- pristine InP(110), surface P atom (bonded to 3 In, and to In of the adsorbate; 0.1 Å below the adsorbate-free surface's top heavy atom) beside reacted InMe3 (split into C2H6In (on In and P) and CH3 (on P)), θ = 0.68 nm⁻²: HSE06 ΔSCF on r2SCAN+rVV10 geometries (remark: its lab check passed, but had no case like this; other products may be lower) core-level P 2p3/2 binding energy (from the vacuum level of the adsorbate-free surface, calibrated to one measured line) 133.44 eV, core-level P 2p3/2 binding-energy shift (relative to the substrate's own line) 0.09 eV
- the reaction CCHC* → CHC* + C* on Si-terminated HfSi(210) (axes b < c < a): optB88-vdW//rev-vdW-DF2 (remark: not checked against measurements; the surface itself rearranges) reaction energy (each species adsorbed separately) 0.83 eV
- 3C-GaP, silicon–vacancy complex (Si_Ga–V_Ga), charge 0, spin 1, about Cs symmetry, nucleus: P with 3 Ga at 2.33 to 2.35 Å, 3.59 Å from the atom with the most spin: HSE06 hybrid DFT (remark: the isotropic part lacks core polarization) principal ³¹P hyperfine value (smallest in size) 153 MHz, principal ³¹P hyperfine value (middle in size) 155 MHz, principal ³¹P hyperfine value (largest in size) 225 MHz
- AlH(CH3)2(ads) → Al(CH3)2(ads) + H(ads) on iPr-amd-precovered (1.2 nm⁻²) Al/Ni-terminated NiAl(110), 1.64 nm² cell, iPr-amd: N,N'-diisopropylacetamidinate: harmonic transition-state theory on RPBE//rev-vdW-DF2 log10 of the forward rate constant in s⁻¹ (200 °C) 12.4, log10 of the forward rate constant in s⁻¹ (300 °C) 12.5, log10 of the forward rate constant in s⁻¹ (400 °C) 12.6, log10 of the backward rate constant in s⁻¹ (300 °C, per site at unit coverages) 11.3, log10 of the reaction probability per collision from the gas (300 °C, if the layer doesn't block it) -0.4
- bare TiN(100), Si atom (in C4H12NSi; bonded to 2 H and N, and to N of the surface) of the adsorbed product of the step SiH2(NHtBu)2 → SiH2(NHtBu)* + NHtBu*, coverage 0.86 per nm²: r2SCAN ΔSCF on r2SCAN+rVV10 geometries (remark: not checked against measurements; the program warned about the relaxation's electronic state; the product may have lower forms) initial-state part of the Si 2p3/2 shift (relative to Si bonded to 2 H and 2 N in gaseous SiH2(NHtBu)2, after adding the adsorbate-free surface's work function) 1.01 eV
- ZrO2 glass, reaction Zr-O + HBr → Zr-Br + H-O of one molecule with one Zr-O bond, for one 1.96 Å Zr–O bond chosen for its low-energy transition state, attacked Zr coordinated by 6 O, leaving O by 2 Zr, Zr–O–Zr angle 146°: r2SCAN on r2SCAN+rVV10 geometries (remark: not checked against measurements; a learned potential made the glass; other bonds change too; the search is unsure in glasses with a metal) energy of the molecule beside the bond before it reacts (relative to the free gas and the empty glass) 1.65 eV
- Li/Si co-doped zinc-blende AlN (12.5% Li and 25% Si, as fractions of cation sites), fully relaxed, single Al30Si12Li6N48 SQS: r2SCAN+rVV10 effective coordination number of N 3.6, mean bond length of N 1.844 Å
- oxygen interstitial defect in a-In-Zn-O, In/Zn = 1/3: HISS (remark: a learned potential made the glass; not checked against measurements; it may sooner change its charge at most sites; a lower hop is often missed) standard deviation over sites of the lowest single-hop barrier (charge 0, the O-O bond passes to another pair of O) 0.26 eV
- argutite (GeO2), niobium–vacancy complex (Nb_Ge–V_Ge), in the energetically most favorable arrangement on its migration route: r2SCAN meta-GGA (remark: a rival form or path lies close; not checked against measurements) lowest principal value of the elastic dipole (positive if it expands the crystal) (charge -3, Fermi level at the valence band top) 11.6 eV, middle principal value of the elastic dipole (positive if it expands the crystal) (charge -3, Fermi level at the valence band top) 23.5 eV, highest principal value of the elastic dipole (positive if it expands the crystal) (charge -3, Fermi level at the valence band top) 25.9 eV
- the aqueous cleavage of the Si-C bond of Si(OH)2F-CH3 (a cluster model of a low-k organosilicate) by F⁻ with NH4⁺, 3 further explicit waters, etchant at 1 mol/L, its parts already together, associative path: ωB97M-V/SMD//B3LYP-D4 (remark: this method missed its lab check) electronic energy of the reactant complex relative to the separated reactants -52.7 kJ/mol, electronic energy of the first transition state relative to the separated reactants (Si-F forms) -32.4 kJ/mol, electronic energy of the intermediate relative to the separated reactants (adduct) -54.4 kJ/mol, electronic energy of the second transition state relative to the separated reactants (Si-C breaks and H transfer) 111.2 kJ/mol, electronic energy of the product complex relative to the separated reactants -148.5 kJ/mol
- 4H-SiC, silicon–oxygen complex (Si_C–O_i), 4H polytype, charge -1, spin 1/2, on the hexagonal site of C, about Cs symmetry, nucleus: C with 4 Si at 1.88 to 1.89 Å, 3.22 Å from the atom with the most spin: PBEsol on HSE06 geometries (remark: this charge is never the stable one) isotropic ¹³C hyperfine coupling a 26.9 MHz, axial ¹³C hyperfine coupling b (A∥ = a + 2b) 4.09 MHz, net spin on the atom (in its Voronoi cell) 0.047 electrons
- adsorbate-free Co(0001) surface, ordered monolayer of the alcohol C10H5F17O (R-OH → RO* + ½ H2, R = 1H,1H,2H,2H-perfluorodecyl), molecules packed at 3.81 per nm², 2 to a cell: rev-vdW-DF2 (remark: this kind of calculation missed its lab check) monolayer thickness (from the uncoated surface's top atom to the molecules', not counting H) 14.3 Å
- RuAl intermetallic (Pm-3m, cubic), C-N interstitial pair, CsCl-type structure, 108-site supercell: RPBE on rescaled r2SCAN geometries (remark: not checked against measurements) binding energy (of the most stable configuration found, positive if they attract) 0.012 eV
- the reaction N2H4* → NH2NH* + H* on Ir(111) precovered with 2.5 Me-amd per nm², 1.61 nm² cell, Me-amd: N,N'-dimethylacetamidinate: harmonic transition-state theory on rev-vdW-DF2 (remark: this method missed its lab check on clean surfaces' barriers) log10 of the forward rate constant in s⁻¹ (200 °C) 6.7, log10 of the forward rate constant in s⁻¹ (300 °C) 7.7, log10 of the forward rate constant in s⁻¹ (400 °C) 8.4, log10 of the backward rate constant in s⁻¹ (300 °C, per site at unit coverages) 5.7
- Al/W co-substituted HfO2 (monoclinic, P21/c) with cation fractions of 12.5% and 6.25%, respectively, fully relaxed, single Hf26Al4W2O64 SQS: r2SCAN meta-GGA (remark: not checked against measurements) calculated band gap (counting any defect levels) 2.9 eV
- amorphous In-Ga-Zn oxide (In:Ga:Zn = 3:2:1), O atom (bonded to 2 In and 1 Ga; 3.44 Å from the defect) at an O vacancy holding one H (charge +1; as H on metal; the missing O was bonded to 2 In, 1 Ga and 1 Zn; nearest metals In at 2.0 Å, In at 2.1 Å, Ga at 2.7 Å, Zn at 2.9 Å and Zn at 3.0 Å): LAK on r2SCAN geometries (remark: such values missed their lab check; a learned potential made the glass) quadrupole coupling C_Q of ¹⁷O 3.65 MHz
- interstitial Au in OSG (SiCOH) (a quarter of bridging linkages CH2), charge state +3, EF at midgap, averaged over the lowest-energy site of each cell: DD-PBE0 on r2SCAN geometries (remark: not checked against measurements; the glass is a bond-switching model) solution energy (against a free Au atom) 5.98 eV
- HfO2/SiO2 on strained Si0.75Ge0.25(001) lattice-matched in plane to Si, Si atom (bonded to 2 O at 1.64 to 1.66 Å, 1 Si at 2.31 Å and 1 Ge at 2.33 Å; bonded to the added O; 0.7 Å into the Si0.75Ge0.25 from the Si0.75Ge0.25/SiO2 interface at the channel's upper face) at a Si dangling bond (backed by one Ge, one O and one Si) with added OH (charge 0; 0.2 Å into the amorphous SiO2 from the Si0.75Ge0.25/SiO2 interface at the channel's upper face) in a stack: HSE06 ΔSCF (remark: atoms' shifts narrowly missed their lab check; one small model of the interface; the alloy is an ordered stand-in; the frozen core made Si's shifts 12% too large in test molecules) core-level Si 2p binding-energy shift (relative to the same atom without the defect) 0.50 eV
- reaction TiCp2* → Ti(Cp)* + (Cp)* on Si-terminated C49-TiSi2(021) (axes a < c < b): rev-vdW-DF2 Ti-C distance in the transition state (breaking bond) 3.23 Å, magnitude of the transition state's imaginary frequency (rigid slab) 104 cm-1, net Bader charge on the adsorbate in the transition state 0.25 e, zero-point correction to the forward barrier -0.06 eV
- H-H bond scission in adsorbed H2 to give 2 H* on Mo(110) precovered by 10.7 F nm⁻², surface cell area 1.12 nm²: harmonic transition-state theory on rev-vdW-DF2 (remark: this method missed its lab check on clean surfaces' barriers; the layer has a lower arrangement that the search missed; any barrier to entering the layer is left out) log10 of the reaction probability per collision from the gas (300 °C, if the layer doesn't block it) -1.8
- amorphous 3:1:2 indium-gallium-zinc oxide, In atom (bonded to 4 O; 3.01 Å from the defect) at an O vacancy with one H 4.4 Å away (charge -1; as H on metal; the missing O was bonded to 3 In; the metals nearest to the vacant site are In at 1.5 Å, In at 2.2 Å, Ga at 2.5 Å, In at 2.7 Å and In at 3.5 Å): r2SCAN meta-GGA (remark: not checked against measurements; a learned potential made the glass; it may ionize in a larger cell; metals trap two of the electrons, and in HSE06 such forms are almost never as stable as charge +1; includes a lasting rearrangement of the glass; without the cell's charged background, about 0.2 eV higher per unit of positive charge; with the core hole its sign may differ) initial-state In 1s binding-energy shift (relative to its element's mean in the defect-free film) 0.17 eV, initial-state In 1s binding-energy shift (relative to the same atom without the defect) 0.09 eV
- a shorted capacitor of wurtzite AlN (0001) between Ti-ended TiN(111) electrodes, 8 cation planes thick, rock-salt TiN strained to fit the film, abrupt single-domain model, with 2/3 N added for each outermost cation at its top interface, polarized toward the top interface: RPBE on r2SCAN+rVV10 geometries (remark: not checked against measurements) out-of-plane electric field in the film (negative if it opposes the polarization) 4.5 MV/cm
- the gas-phase dissociative electron attachment e⁻ + Sc(NH2)(NEtMe)2 → Sc(NH2)(NEtMe)⁻ + NEtMe: B2GP-PLYP-D3(BJ)//ωB97X-D3(BJ) (remark: not checked against measurements) thermochemical threshold energy at 0 K 3.21 eV
- monoclinic (P21/c) Hf0.5Zr0.5O2 with Ho on 12.5% of the cation sites and compensating vacancies on 3.12% of the O sites, stress-free, one quasi-random Hf14Zr14Ho4O62 cell: r2SCAN meta-GGA (remark: not checked against measurements) mean optical permittivity 4.57